Relaxed structures from a DFT study of a Si dangling bond (backed by three Si, a centre of the Pb family) near the interface of SiO2 on Si(001) (model 3)

They can include metastable forms and reference structures, such as a clean host or a free molecule. Learned potentials proposed many of the starting structures, and made any amorphous part.

A reaction's end (FH5O69Si133), relaxed in r2SCAN:
208
Lattice="10.8886 0 0 0 10.8886 0 0.5359 0.1607 30.0152" pbc="T T T"
O 2.814 8.187 0.144
O 8.325 2.701 0.239
Si 4.399 4.111 0.627
Si 1.658 7.097 0.6
Si 3.932 9.311 0.619
Si 1.286 1.288 0.713
Si 9.141 9.101 0.729
Si 7.248 1.565 0.77
Si 9.44 3.772 0.821
Si 7.455 7.376 0.756
Si 2.818 5.407 1.845
Si 5.579 8.203 1.934
Si 2.828 0.027 1.963
Si 8.326 5.515 1.956
Si 0.089 8.204 1.96
Si 5.674 2.771 2.051
Si 8.298 10.84 2.089
Si 0.045 2.617 2.174
Si 4.227 1.378 3.321
Si 1.49 4.081 3.32
Si 4.224 6.756 3.257
Si 1.456 9.559 3.342
Si 6.987 4.159 3.393
Si 9.715 6.784 3.369
Si 6.841 9.557 3.403
Si 9.631 1.259 3.512
Si 2.851 8.142 4.631
Si 2.855 2.727 4.688
Si 0.161 5.424 4.733
Si 5.559 5.459 4.718
Si 8.278 8.156 4.685
Si 5.527 0.029 4.759
Si 8.291 2.727 4.755
Si 0.143 10.836 4.811
Si 1.501 1.363 6.088
Si 6.91 1.379 6.104
Si 4.21 4.08 6.071
Si 9.68 4.064 6.097
Si 1.52 6.802 6.063
Si 6.93 6.811 6.08
Si 4.171 9.503 6.062
Si 9.63 9.482 6.106
Si 2.86 5.438 7.443
Si 8.296 5.428 7.428
Si 11.016 8.128 7.433
Si 5.555 8.166 7.436
Si 2.83 10.867 7.439
Si 8.276 10.88 7.443
Si 0.137 2.701 7.463
Si 5.558 2.731 7.453
Si 9.638 1.342 8.816
Si 4.194 1.351 8.779
Si 1.507 4.062 8.807
Si 6.94 4.077 8.81
Si 4.218 6.794 8.822
Si 9.669 6.766 8.796
Si 1.464 9.504 8.802
Si 6.91 9.525 8.807
Si 8.283 8.126 10.123
Si 5.54 10.906 10.148
Si 2.867 2.699 10.169
Si 8.286 2.715 10.188
Si 5.59 5.426 10.181
Si 11.027 5.404 10.159
Si 2.836 8.157 10.17
Si 10.983 10.85 10.166
Si 1.479 1.327 11.49
Si 6.867 1.379 11.533
Si 4.241 4.055 11.547
Si 9.675 4.069 11.548
Si 1.498 6.752 11.524
Si 6.963 6.781 11.538
Si 9.602 9.473 11.508
Si 4.191 9.553 11.514
Si 10.952 8.068 12.839
Si 5.578 8.183 12.82
Si 8.177 10.827 12.817
Si 11.053 2.687 12.863
Si 2.912 5.429 12.895
Si 8.328 5.423 12.939
Si 2.792 10.867 12.893
Si 5.56 2.725 12.997
Si 9.602 1.265 14.06
Si 1.571 4.03 14.231
Si 4.289 6.856 14.221
Si 1.459 9.362 14.151
Si 4.126 1.34 14.313
Si 6.877 9.492 14.286
Si 6.968 4.127 14.364
Si 9.672 6.774 14.353
Si 10.932 10.739 15.364
Si 8.464 2.694 15.526
Si 5.146 10.534 15.545
Si 11.149 5.393 15.605
Si 2.876 8.154 15.572
Si 3.063 2.928 15.742
Si 5.807 5.76 15.666
Si 8.283 8.2 15.675
O 1.037 0.965 16.037
F 6.108 0.766 16.718
Si 10.159 3.681 16.816
Si 4.286 4.559 16.837
Si 1.87 6.513 16.91
Si 9.502 9.743 16.907
Si 3.622 9.758 17.096
Si 7.62 1.345 17.192
O 2.372 2.594 17.249
Si 0.85 2.018 17.251
Si 6.886 7.204 17.277
O 3.08 5.523 17.434
O 8.468 10.906 17.501
O 5.152 3.837 18.025
H 9.65 4.055 18.149
O 1.155 7.13 18.242
O 10.137 9.001 18.216
Si 5.251 8.606 18.293
O 0.337 1.187 18.543
O 7.148 2.116 18.514
Si 6.409 3.493 18.969
O 7.563 4.618 18.991
O 9.594 6.504 18.973
Si 10.718 7.68 18.969
Si 8.004 6.177 19.179
O 5.952 9.858 19.152
O 4.743 7.55 19.48
Si 10.956 1.227 20.135
O 5.805 3.272 20.427
O 9.366 1.15 20.488
O 11.135 8.141 20.462
Si 5.666 10.423 20.648
O 4.746 0.86 20.715
O 0.675 2.62 20.652
O 7.768 6.47 20.776
O 0.756 10.79 20.777
O 3.248 2.951 21.059
Si 4.549 7.706 21.083
Si 4.734 2.387 21.247
O 7.081 10.829 21.293
O 1.602 4.982 21.39
Si 10.998 9.443 21.413
O 3.035 7.286 21.468
O 4.899 9.247 21.472
Si 8.621 0.221 21.602
Si 1.77 3.363 21.572
O 9.411 9.697 21.649
O 5.507 6.727 21.938
Si 7.004 6.186 22.185
Si 2.349 6.088 22.307
O 6.995 4.617 22.629
O 5.25 2.54 22.777
O 0.831 9.174 22.825
O 8.726 0.951 23.032
O 1.463 2.862 23.074
O 3.497 5.257 23.097
O 1.37 6.691 23.437
O 7.651 7.024 23.412
Si 6.237 3.541 23.593
H 1.927 3.258 23.819
Si 0.675 8.046 23.969
O 10.02 7.717 24.215
O 7.256 2.608 24.431
Si 8.098 1.224 24.486
Si 3.933 5.132 24.639
O 5.359 4.385 24.663
Si 8.581 7.243 24.714
O 7.176 10.836 24.926
O 2.762 4.214 25.3
O 4.047 6.586 25.321
O 1.325 8.567 25.337
O 9.338 1.432 25.504
O 8.709 5.836 25.525
O 8.006 8.414 25.686
O 5.469 8.824 25.712
H 2.8 10.576 25.804
Si 6.9 9.577 25.921
O 0.767 2.696 26.141
Si 4.56 7.667 26.414
Si 2.143 9.427 26.435
Si 10.166 2.237 26.626
Si 2.043 3.573 26.598
O 9.362 3.611 26.965
Si 8.968 5.189 26.988
O 3.274 8.418 27.055
O 3.119 2.617 27.328
O 5.29 4.15 27.415
O 6.934 10.189 27.427
O 5.413 6.831 27.523
O 1.635 4.787 27.574
O 1.122 9.973 27.569
O 5.372 1.442 27.733
O 10.183 6.027 27.692
O 7.606 5.345 27.838
O 10.362 1.195 27.861
Si 4.568 2.816 28.008
Si 6.022 5.44 28.097
Si 6.148 0.23 28.491
Si 0.58 5.523 28.549
Si 11.026 10.775 28.57
O 9.916 9.745 29.168
O 1.376 6.721 29.286
H 7.702 7.298 29.338
O 5.093 10.186 29.295
O 7.205 0.927 29.486
O 4.416 3.106 29.596
O 10.917 4.435 29.602
H 2.35 2.384 29.733
O 5.756 5.357 29.702
O 0.938 0.347 29.894

A reaction's end (FH5O69Si133), relaxed in r2SCAN:
208
Lattice="10.8886 0 0 0 10.8886 0 0.5359 0.1607 30.0152" pbc="T T T"
O 2.814 8.199 0.144
O 8.322 2.711 0.238
Si 4.399 4.112 0.625
Si 1.658 7.107 0.595
Si 3.935 9.32 0.617
Si 1.288 1.29 0.709
Si 9.142 9.103 0.737
Si 7.251 1.568 0.764
Si 9.435 3.782 0.824
Si 7.453 7.384 0.76
Si 2.819 5.417 1.839
Si 5.579 8.215 1.936
Si 2.835 0.042 1.961
Si 5.677 2.779 2.046
Si 8.324 5.526 1.96
Si 0.093 8.213 1.961
Si 8.302 10.851 2.088
Si 0.046 2.625 2.168
Si 4.227 1.398 3.319
Si 1.488 4.096 3.314
Si 4.22 6.77 3.255
Si 1.457 9.576 3.338
Si 6.983 4.172 3.391
Si 9.715 6.798 3.369
Si 6.842 9.574 3.402
Si 9.631 1.274 3.512
Si 2.852 8.162 4.629
Si 2.854 2.748 4.685
Si 0.163 5.442 4.729
Si 5.558 5.477 4.716
Si 8.281 8.175 4.684
Si 5.532 0.055 4.752
Si 8.29 2.745 4.752
Si 0.146 10.854 4.81
Si 4.173 9.538 6.048
Si 1.499 1.388 6.085
Si 6.913 1.399 6.105
Si 4.208 4.104 6.069
Si 9.677 4.087 6.089
Si 1.518 6.824 6.06
Si 6.929 6.833 6.075
Si 9.633 9.502 6.107
Si 5.559 2.756 7.449
Si 2.861 5.469 7.441
Si 8.299 5.452 7.423
Si 5.561 8.212 7.416
Si 11.019 8.15 7.438
Si 2.834 10.896 7.433
Si 8.284 10.904 7.446
Si 11.018 2.727 7.457
Si 4.196 1.379 8.779
Si 9.64 1.371 8.823
Si 1.495 4.092 8.795
Si 6.941 4.103 8.801
Si 9.666 6.79 8.799
Si 4.217 6.858 8.793
Si 1.471 9.537 8.799
Si 6.918 9.552 8.809
Si 5.605 5.509 10.126
Si 8.29 8.155 10.134
Si 5.547 10.936 10.146
Si 2.857 2.735 10.153
Si 8.275 2.736 10.194
Si 11.024 5.429 10.161
Si 2.842 8.2 10.174
Si 10.996 10.88 10.168
Si 4.21 4.182 11.445
Si 1.49 1.359 11.503
Si 9.67 4.085 11.546
Si 1.487 6.8 11.516
Si 6.966 6.81 11.547
Si 9.614 9.51 11.513
Si 4.22 9.582 11.527
Si 6.851 1.403 11.552
Si 5.59 8.204 12.848
Si 8.193 10.847 12.836
Si 11.035 2.699 12.871
Si 5.523 2.897 12.869
Si 8.328 5.436 12.943
Si 2.905 5.494 12.879
Si 10.961 8.101 12.859
Si 2.809 10.881 12.914
Si 9.598 1.281 14.098
Si 3.946 1.67 14.138
Si 1.537 4.094 14.189
Si 4.284 6.884 14.242
Si 1.485 9.379 14.185
Si 6.968 9.436 14.298
Si 6.965 4.124 14.355
Si 9.693 6.764 14.359
F 5.3 0.974 14.997
Si 10.935 10.727 15.388
Si 8.34 2.599 15.574
Si 11.133 5.388 15.631
Si 2.928 8.209 15.631
Si 5.807 5.753 15.652
Si 8.327 8.146 15.717
Si 2.978 3.048 15.755
Si 5.788 10.484 16.05
O 1.066 0.924 16.076
Si 10.08 3.632 16.783
Si 4.279 4.603 16.861
Si 1.871 6.546 16.94
Si 9.534 9.707 16.956
Si 7.395 1.02 17.099
Si 3.837 9.823 17.094
Si 0.801 2.01 17.25
O 2.292 2.671 17.238
Si 6.909 7.121 17.305
O 3.098 5.581 17.458
O 8.588 10.899 17.589
O 5.089 3.865 18.062
H 9.694 4.028 18.147
O 10.15 8.92 18.247
O 1.152 7.08 18.3
O 6.878 1.919 18.36
Si 5.325 8.57 18.362
O 0.347 1.189 18.564
Si 6.359 3.352 18.914
O 7.573 4.433 18.939
O 9.588 6.396 18.977
Si 10.692 7.593 19.009
Si 8.005 6.001 19.154
O 6.061 9.771 19.259
O 4.735 7.52 19.503
Si 10.936 1.185 20.149
O 5.819 3.145 20.404
O 9.345 1.118 20.504
O 11.072 8.052 20.512
O 4.709 0.769 20.746
O 0.663 2.555 20.712
O 7.742 6.307 20.741
Si 5.681 10.367 20.724
O 0.717 10.718 20.753
O 3.249 2.903 21.043
Si 4.549 7.651 21.111
Si 4.724 2.31 21.245
O 1.597 4.926 21.412
Si 10.959 9.388 21.422
O 7.056 10.846 21.407
O 3.029 7.239 21.481
O 4.917 9.179 21.532
Si 8.618 0.203 21.64
Si 1.78 3.307 21.594
O 9.376 9.661 21.667
O 5.507 6.652 21.94
Si 7 6.092 22.171
Si 2.338 6.043 22.319
O 6.981 4.534 22.636
O 5.227 2.481 22.779
O 0.81 9.142 22.831
O 8.784 0.933 23.066
O 1.517 2.809 23.105
O 3.492 5.223 23.109
O 1.359 6.656 23.444
O 7.672 6.948 23.375
Si 6.215 3.472 23.602
H 1.972 3.232 23.841
Si 0.664 8.013 23.974
O 10.01 7.686 24.226
O 7.236 2.547 24.445
Si 8.113 1.188 24.505
Si 3.935 5.102 24.647
O 5.345 4.326 24.671
Si 8.57 7.191 24.697
O 7.199 10.788 24.919
O 2.752 4.207 25.316
O 4.068 6.559 25.32
O 1.316 8.538 25.34
O 9.332 1.413 25.543
O 8.704 5.788 25.516
O 7.971 8.35 25.671
O 5.451 8.818 25.719
H 2.798 10.544 25.801
Si 6.898 9.541 25.919
O 0.764 2.689 26.165
Si 4.556 7.648 26.416
Si 2.136 9.4 26.435
Si 2.045 3.562 26.617
Si 10.166 2.225 26.653
O 9.358 3.595 26.995
Si 8.972 5.174 26.991
O 3.261 8.384 27.056
O 3.131 2.605 27.331
O 5.304 4.144 27.42
O 6.942 10.168 27.422
O 5.415 6.825 27.529
O 1.65 4.775 27.6
O 1.12 9.956 27.57
O 5.388 1.437 27.731
O 10.195 6.02 27.672
O 7.616 5.352 27.848
O 10.373 1.189 27.89
Si 4.581 2.809 28.009
Si 6.031 5.437 28.101
Si 6.163 0.22 28.483
Si 0.584 5.528 28.549
Si 11.036 10.76 28.58
O 9.921 9.736 29.175
O 1.373 6.734 29.282
H 7.701 7.308 29.342
O 5.101 10.185 29.291
O 7.22 0.917 29.481
O 4.421 3.102 29.597
O 10.909 4.455 29.609
H 2.337 2.384 29.719
O 5.761 5.357 29.706
O 0.956 0.325 29.903

A reaction's end (FH5O69Si133), relaxed in r2SCAN:
208
Lattice="10.8886 0 0 0 10.8886 0 0.5359 0.1607 30.0152" pbc="T T T"
O 2.819 8.193 0.138
O 8.327 2.707 0.239
Si 4.395 4.115 0.62
Si 1.659 7.106 0.592
Si 3.94 9.315 0.613
Si 1.289 1.289 0.698
Si 9.146 9.101 0.741
Si 7.253 1.566 0.761
Si 9.437 3.781 0.825
Si 7.461 7.38 0.765
Si 2.823 5.418 1.841
Si 5.586 8.215 1.936
Si 2.84 0.04 1.952
Si 5.682 2.779 2.04
Si 8.333 5.523 1.966
Si 0.102 8.213 1.963
Si 8.309 10.85 2.088
Si 0.058 2.627 2.163
Si 4.241 1.389 3.317
Si 1.502 4.091 3.317
Si 4.234 6.766 3.255
Si 1.474 9.573 3.336
Si 6.995 4.165 3.391
Si 9.731 6.792 3.373
Si 6.855 9.568 3.404
Si 9.648 1.271 3.506
Si 2.873 8.164 4.629
Si 2.875 2.743 4.685
Si 8.312 2.743 4.75
Si 0.182 5.439 4.736
Si 5.576 5.474 4.715
Si 8.299 8.172 4.686
Si 5.551 0.049 4.758
Si 0.166 10.854 4.806
Si 1.526 1.379 6.085
Si 6.94 1.397 6.105
Si 4.232 4.098 6.07
Si 9.701 4.077 6.096
Si 1.545 6.825 6.059
Si 6.952 6.825 6.077
Si 4.2 9.523 6.061
Si 9.657 9.499 6.103
Si 8.32 5.445 7.428
Si 2.894 5.472 7.437
Si 0.157 8.151 7.434
Si 5.59 8.192 7.435
Si 2.865 10.892 7.438
Si 8.318 10.904 7.444
Si 0.166 2.72 7.462
Si 5.59 2.754 7.45
Si 4.231 1.379 8.781
Si 9.684 1.359 8.831
Si 1.536 4.098 8.788
Si 6.97 4.095 8.816
Si 4.256 6.823 8.823
Si 9.695 6.786 8.791
Si 1.504 9.527 8.799
Si 6.953 9.551 8.803
Si 2.909 2.76 10.148
Si 8.327 8.155 10.125
Si 5.589 10.934 10.143
Si 8.319 2.729 10.192
Si 11.055 5.425 10.152
Si 5.631 5.462 10.185
Si 2.877 8.189 10.174
Si 11.053 10.876 10.182
Si 1.555 1.393 11.483
Si 6.91 1.393 11.548
Si 4.275 4.1 11.55
Si 9.707 4.088 11.544
Si 1.53 6.773 11.511
Si 7.005 6.817 11.545
Si 9.666 9.489 11.508
Si 4.243 9.589 11.512
Si 5.625 8.225 12.833
Si 8.238 10.824 12.812
Si 2.934 0.111 12.884
Si 11.079 2.699 12.858
Si 2.921 5.462 12.903
Si 8.375 5.452 12.937
Si 11.023 8.088 12.853
Si 5.599 2.776 12.989
Si 1.536 9.516 14.036
Si 9.63 1.282 14.066
Si 1.602 4.022 14.227
Si 4.316 6.879 14.225
Si 6.929 9.52 14.293
Si 4.289 1.39 14.407
Si 7.015 4.142 14.351
Si 9.715 6.787 14.367
Si 3.173 8.574 15.387
Si 10.949 10.726 15.364
Si 8.379 2.606 15.537
Si 11.076 5.268 15.604
Si 5.797 5.739 15.658
Si 8.281 8.156 15.678
Si 3.057 2.919 15.755
Si 5.6 10.846 15.752
O 1.069 0.916 16.077
F 1.924 7.684 16.414
Si 10.068 3.568 16.819
Si 4.261 4.557 16.834
Si 9.497 9.688 16.902
Si 7.32 1.069 16.957
Si 3.853 9.977 17.073
Si 1.62 6.199 17.176
Si 0.823 1.982 17.265
O 2.316 2.639 17.255
Si 6.853 7.149 17.273
O 3.075 5.576 17.419
O 8.455 10.853 17.45
O 5.027 3.889 18.101
H 9.671 4.028 18.162
O 10.18 8.881 18.173
O 6.833 1.931 18.264
Si 5.278 8.61 18.306
O 1.024 6.814 18.526
O 0.333 1.151 18.563
Si 6.319 3.332 18.889
O 7.517 4.431 18.914
O 9.446 6.426 18.987
Si 7.877 6.01 19.146
Si 10.58 7.574 19.058
O 6.007 9.797 19.229
O 4.674 7.561 19.458
Si 10.905 1.189 20.145
O 5.823 3.082 20.389
O 9.308 1.136 20.481
O 10.947 8.087 20.541
O 4.632 0.761 20.741
O 0.643 2.564 20.682
O 7.638 6.303 20.737
Si 5.63 10.378 20.698
O 0.669 10.731 20.781
O 3.231 2.938 21.012
Si 4.493 7.666 21.07
Si 4.688 2.303 21.23
O 1.555 4.936 21.388
O 2.968 7.255 21.439
O 7.002 10.882 21.372
O 4.883 9.182 21.511
Si 10.887 9.42 21.46
Si 8.556 0.255 21.631
Si 1.756 3.319 21.569
O 9.313 9.715 21.716
O 5.424 6.655 21.918
Si 6.91 6.092 22.171
Si 2.293 6.059 22.293
O 6.902 4.533 22.633
O 5.175 2.473 22.77
O 0.76 9.158 22.852
O 8.705 1.018 23.04
O 1.498 2.809 23.077
O 3.443 5.243 23.09
O 1.313 6.665 23.42
O 7.585 6.941 23.38
Si 6.147 3.47 23.605
H 1.931 3.244 23.819
Si 0.606 8.004 23.972
O 9.947 7.668 24.173
Si 8.065 1.217 24.501
O 7.163 2.561 24.473
Si 3.876 5.12 24.632
O 5.274 4.326 24.666
Si 8.515 7.184 24.682
O 7.18 10.791 24.902
O 2.688 4.23 25.296
O 4.03 6.576 25.303
O 1.235 8.499 25.361
O 9.298 1.437 25.525
O 8.674 5.789 25.509
O 7.94 8.352 25.659
O 5.423 8.83 25.715
H 2.73 10.515 25.731
Si 6.874 9.55 25.908
O 0.739 2.688 26.172
Si 4.526 7.657 26.405
Si 2.086 9.388 26.414
Si 10.135 2.231 26.649
Si 2.02 3.568 26.609
O 9.332 3.604 26.995
Si 8.953 5.185 26.987
O 3.226 8.392 27.037
O 3.127 2.621 27.304
O 5.304 4.147 27.412
O 6.932 10.181 27.407
O 5.384 6.828 27.514
O 1.637 4.777 27.601
O 1.099 9.972 27.558
O 5.373 1.441 27.732
O 10.185 6.025 27.661
O 7.601 5.377 27.846
O 10.331 1.184 27.878
Si 4.571 2.817 27.999
Si 6.014 5.449 28.093
Si 6.156 0.225 28.479
Si 0.571 5.535 28.545
Si 11.014 10.767 28.574
O 9.913 9.732 29.176
O 1.365 6.737 29.28
H 7.713 7.304 29.347
O 5.105 10.18 29.287
O 7.217 0.922 29.474
O 4.409 3.113 29.587
O 10.896 4.461 29.603
H 2.342 2.375 29.703
O 5.746 5.368 29.698
O 0.938 0.34 29.891

A reaction's end (FH5O69Si133), relaxed in r2SCAN:
208
Lattice="10.8886 0 0 0 10.8886 0 0.5359 0.1607 30.0152" pbc="T T T"
O 2.813 8.192 0.145
O 8.319 2.706 0.238
Si 4.395 4.107 0.625
Si 1.656 7.101 0.596
Si 3.933 9.313 0.618
Si 1.287 1.279 0.709
Si 9.137 9.099 0.734
Si 7.247 1.564 0.762
Si 9.435 3.776 0.822
Si 7.45 7.376 0.76
Si 2.816 5.41 1.841
Si 5.576 8.208 1.937
Si 2.833 0.033 1.963
Si 5.673 2.771 2.047
Si 8.323 5.518 1.961
Si 0.088 8.207 1.958
Si 8.296 10.844 2.087
Si 0.045 2.617 2.166
Si 4.229 1.384 3.323
Si 1.488 4.085 3.316
Si 4.219 6.761 3.256
Si 1.452 9.567 3.336
Si 6.982 4.163 3.39
Si 9.715 6.79 3.37
Si 6.84 9.565 3.404
Si 9.628 1.266 3.508
Si 2.846 8.152 4.626
Si 2.857 2.737 4.687
Si 0.163 5.433 4.732
Si 5.556 5.466 4.716
Si 8.279 8.165 4.685
Si 5.532 0.04 4.762
Si 8.29 2.737 4.752
Si 0.142 10.847 4.806
Si 1.5 1.374 6.084
Si 6.915 1.392 6.108
Si 4.211 4.09 6.074
Si 9.678 4.076 6.092
Si 1.522 6.812 6.064
Si 6.928 6.82 6.076
Si 4.164 9.516 6.052
Si 9.63 9.495 6.104
Si 8.295 5.439 7.425
Si 2.864 5.452 7.446
Si 11.019 8.146 7.431
Si 5.545 8.18 7.42
Si 2.834 10.885 7.435
Si 8.284 10.896 7.448
Si 0.137 2.716 7.457
Si 5.563 2.746 7.459
Si 4.191 1.371 8.785
Si 9.651 1.363 8.823
Si 1.502 4.077 8.804
Si 6.946 4.092 8.818
Si 4.227 6.809 8.822
Si 9.664 6.787 8.785
Si 1.473 9.522 8.798
Si 6.886 9.549 8.785
Si 11.022 5.425 10.15
Si 8.248 8.144 10.085
Si 2.872 2.732 10.174
Si 8.289 2.725 10.196
Si 5.602 5.451 10.19
Si 2.844 8.176 10.166
Si 5.537 10.926 10.153
Si 11.015 10.88 10.171
Si 9.556 9.517 11.432
Si 1.515 1.355 11.525
Si 6.86 1.398 11.545
Si 9.68 4.089 11.545
Si 1.505 6.768 11.508
Si 4.207 9.552 11.522
Si 4.244 4.089 11.556
Si 6.976 6.809 11.552
Si 10.861 8.064 12.722
Si 5.609 8.217 12.847
Si 8.183 10.842 12.813
Si 11.067 2.729 12.87
Si 2.904 5.454 12.913
Si 2.903 10.926 12.938
Si 5.563 2.766 13.009
Si 8.339 5.44 12.951
Si 1.171 9.644 13.866
Si 9.517 1.402 14.036
Si 4.328 6.851 14.226
Si 1.593 4.041 14.256
Si 6.902 9.521 14.305
Si 4.26 1.353 14.424
Si 6.968 4.154 14.385
Si 9.704 6.776 14.356
F 1.776 8.521 15.061
Si 10.766 10.843 15.326
Si 8.371 2.695 15.598
Si 0.314 5.42 15.639
Si 5.765 5.73 15.721
Si 8.264 8.137 15.656
Si 3.072 2.899 15.758
Si 5.575 10.821 15.784
Si 3.272 8.005 15.951
O 1.004 0.892 16.051
Si 10.155 3.672 16.798
Si 4.266 4.492 16.921
Si 9.436 9.693 16.878
Si 7.307 1.091 16.98
Si 1.955 6.422 17.09
Si 3.854 9.862 17.131
Si 0.824 1.983 17.237
O 2.36 2.519 17.24
Si 6.901 7.135 17.304
O 8.4 10.836 17.447
O 3.035 5.325 17.64
O 5.137 3.813 18.102
O 10.152 8.944 18.148
H 9.767 4.044 18.17
O 6.916 1.902 18.345
O 1.157 7.07 18.347
Si 5.356 8.61 18.369
O 11.175 1.181 18.535
Si 6.421 3.324 18.933
O 7.616 4.428 18.932
O 9.572 6.442 18.953
Si 10.674 7.639 18.974
Si 8.003 6.008 19.146
O 6.092 9.796 19.277
O 4.749 7.553 19.502
Si 10.934 1.224 20.13
O 5.906 3.108 20.432
O 9.35 1.182 20.522
O 11.03 8.126 20.472
O 0.711 2.594 20.636
O 7.746 6.301 20.737
Si 5.694 10.393 20.735
O 4.699 0.78 20.757
O 0.714 10.767 20.754
O 3.299 2.962 21
Si 4.566 7.674 21.111
Si 4.751 2.325 21.244
O 1.616 4.957 21.382
Si 10.946 9.438 21.413
O 7.055 10.907 21.42
Si 1.817 3.338 21.54
O 3.042 7.271 21.479
O 4.946 9.195 21.546
Si 8.616 0.264 21.653
O 9.369 9.721 21.676
O 5.514 6.659 21.934
Si 7.005 6.098 22.17
Si 2.344 6.07 22.305
O 6.983 4.544 22.651
O 5.213 2.502 22.791
O 0.805 9.162 22.811
O 1.544 2.811 23.042
O 8.779 0.986 23.082
O 3.487 5.246 23.106
O 1.349 6.676 23.42
O 7.68 6.959 23.368
Si 6.205 3.489 23.615
H 1.99 3.223 23.789
Si 0.663 8.035 23.957
O 10.011 7.712 24.225
Si 8.096 1.207 24.52
O 7.213 2.562 24.473
Si 3.919 5.116 24.647
O 5.335 4.354 24.676
Si 8.573 7.205 24.694
O 7.188 10.795 24.914
O 2.739 4.206 25.302
O 4.038 6.57 25.329
O 1.328 8.56 25.318
O 8.714 5.803 25.514
O 9.309 1.416 25.569
O 7.965 8.359 25.666
O 5.443 8.818 25.718
H 2.796 10.568 25.808
Si 6.888 9.547 25.914
O 0.752 2.687 26.156
Si 4.542 7.656 26.42
Si 2.131 9.417 26.428
Si 2.032 3.564 26.604
Si 10.158 2.233 26.663
O 9.358 3.61 27
Si 8.966 5.188 26.991
O 3.252 8.403 27.059
O 3.118 2.613 27.326
O 5.294 4.144 27.42
O 6.932 10.173 27.417
O 5.396 6.827 27.533
O 1.631 4.78 27.582
O 1.102 9.964 27.556
O 5.371 1.436 27.733
O 10.182 6.032 27.687
O 7.603 5.362 27.835
O 10.372 1.203 27.905
Si 4.567 2.81 28.007
Si 6.018 5.439 28.098
Si 6.153 0.221 28.481
Si 0.577 5.528 28.547
Si 11.029 10.763 28.58
O 9.912 9.738 29.173
O 1.375 6.727 29.281
H 7.695 7.3 29.343
O 5.099 10.182 29.294
O 7.212 0.921 29.475
O 4.409 3.102 29.596
O 10.909 4.449 29.607
H 2.335 2.371 29.716
O 5.758 5.352 29.705
O 0.956 0.312 29.904
